DFT results

cubic NaYCo$_{4}$O$_{8}$ (F$\bar{4}$3m, #216), neutral Y-on-Co antisite defect, 28-atom supercell, referenced to the pure elements by PBEsol (remark: doubtful: a reported test of magnetic order or of stability may not show what is said of it) => formation energy -5.60 eV
orthorhombic HfGeO$_{4}$ (P2$_{1}$2$_{1}$2, #18), neutral O interstitial, 24-atom supercell, referenced to the pure elements by MACE-MPA-0+D3(BJ) (machine-learned potential) => formation energy 2.24 eV
In6GaPAs6 (Imm2), neutral Ga-on-As antisite (site 4 of 6), 28-atom cell, from the pure elements by PET-MAD-S 1.6 (machine-learned potential) => formation energy 1.89 eV
orthorhombic Zr$_{5}$Zn$_{2}$Sn (Fmmm, #69), neutral missing Sn atom, 32-atom supercell, referenced to the pure elements by r2SCAN (remark: doubtful: it includes the strain energy of another functional's geometry) => formation energy 3.81 eV
trigonal InGaAlSb$_{3}$ (P3m1, #156), neutral F interstitial defect, 36-atom supercell, referenced to the pure elements by OFR2 (remark: doubtful: it includes the strain energy of another functional's geometry) => formation energy -3.05 eV
trigonal La$_{2}$Pd$_{6}$Sn (P$\bar{3}$, #147), neutral La interstitial, 27-atom supercell, referenced to the pure elements by r²SCAN+SOC (remark: doubtful: it includes the strain energy of another functional's geometry) => formation energy 2.44 eV
tetragonal ZrTiFe$_{2}$Ir$_{2}$Al$_{2}$ (P$\bar{4}$m2, #115), neutral Ir-on-Al antisite defect (site 1 of 2), 32-atom supercell, referenced to the pure elements by r2SCAN (remark: doubtful) => formation energy 2.22 eV
cubic MgZrPdCu (F$\bar{4}$3m, #216), neutral missing Zr atom, 32-atom supercell, referenced to the pure elements by PET-OMAD-S (machine-learned potential) => formation energy 2.82 eV
ZrI$_{2}$, neutral missing Zr atom in a sheet, 36-atom simulation cell, I-rich chemical potentials by LDA (remark: doubtful: it includes the strain energy of another functional's geometry) => formation energy -2.53 eV
tetragonal Mo$_{2}$RhPt (P4/mmm, #123), neutral Rh-on-Mo antisite defect, 32-atom supercell, referenced to the pure elements by r²SCAN+SOC (remark: doubtful: it includes the strain energy of another functional's geometry) => formation energy 0.27 eV
hexagonal YHfCoAs$_{2}$ (P6$_{3}$mc, #186), neutral As-on-Hf antisite defect, 30-atom supercell, referenced to the pure elements by HSE06 (remark: doubtful: it includes the strain energy of another functional's geometry) => formation energy 3.10 eV
tetragonal BaAg$_{2}$InSe$_{4}$ (I$\bar{4}$2m, #121), neutral missing Ba atom, 32-atom supercell, referenced to the pure elements by r²SCAN+SOC (remark: doubtful: it includes the strain energy of another functional's geometry) => formation energy 6.69 eV
rhombohedral PtNi$_{3}$O$_{6}$ (R3, #146), neutral missing O atom (site 2 of 2), 40-atom supercell, referenced to the pure elements by r2SCAN => formation energy 2.73 eV
cubic CsLiSeO$_{4}$ (F$\bar{4}$3m, #216), neutral missing Li atom, 56-atom supercell, referenced to the pure elements by r²SCAN+rVV10 => formation energy 5.77 eV
tetragonal Rh$_{2}$ZnIn$_{5}$ (P4$_{2}$/m, #84), neutral missing In atom (2-fold site), 32-atom supercell, referenced to the pure elements by HSE06 (remark: doubtful: it includes the strain energy of another functional's geometry) => formation energy 1.55 eV
trigonal Sn$_{3}$Si$_{5}$ (P3m1, #156), neutral missing Sn atom (next to 4 Sn), 32-atom simulation cell, Sn-rich chemical potentials by PBEsol => formation energy -0.38 eV
tetragonal Mg$_{2}$AuGaSe$_{4}$ (I$\bar{4}$2m, #121), neutral Mg-on-Au antisite defect, 32-atom supercell, referenced to the pure elements by HSE06 (remark: doubtful: it includes the strain energy of another functional's geometry) => formation energy -0.99 eV
Y5AgZn2 (Fmmm), neutral Y vacancy (15-fold site), 32-atom cell, from the pure elements by LDA (remark: doubtful: it includes the strain energy of another functional's geometry) => formation energy 2.49 eV
tetragonal SrPd$_{2}$Au$_{4}$ (I4/mmm, #139), neutral missing Pd atom, 28-atom supercell, referenced to the pure elements by PBEsol => formation energy 1.46 eV
Sr2Au2Sb (C2/m), neutral Sb-on-Au antisite, 30-atom cell, from the pure elements by r2SCAN => formation energy -0.27 eV
KVS2O8 (C2/m), neutral O vacancy (site 3 of 3), 36-atom cell, from the pure elements by r2SCAN => formation energy 3.23 eV
monoclinic Ga$_{2}$Al$_{2}$AsSb$_{3}$ (Cm, #8), neutral Al-on-Ga antisite defect (site 4 of 4), 48-atom supercell, referenced to the pure elements by MS0 (remark: doubtful: it includes the strain energy of another functional's geometry) => formation energy -0.23 eV
tetragonal Ba$_{2}$InGa$_{7}$ (P$\bar{4}$m2, #115), neutral missing Ga atom (site 2 of 5), 30-atom supercell, referenced to the pure elements by AM05 (remark: doubtful: it includes the strain energy of another functional's geometry) => formation energy 0.93 eV
orthorhombic ZnGa$_{2}$O$_{4}$ (Imma, #74), neutral missing Zn atom, 28-atom supercell, referenced to the pure elements by PBEsol => formation energy 5.40 eV